Within HSE06-D3(BJ)//r2SCAN+rVV10, the etch step (*O)3Si(CH3) + CF3(g) → (*O)3Si(CH2•) + CHF3(g) (CF3• taking H) on α-cristobalite SiO₂(101) surface with 4.9 single silanols/nm² (in-plane cell area of 1.63 nm²) (remark: this method missed its lab check on barriers; a barrierless path may exist; semilocal DFT tends to lower or remove radicals' barriers) is found to have an activation barrier (from the adsorbed state) of 0.57 eV, a transition-state energy (relative to the separated reactants) of 0.37 eV, a reverse barrier (from the adsorbed products) of 0.70 eV and an overall barrier (largest rise from any state to a later one, desorption included) of 0.57 eV.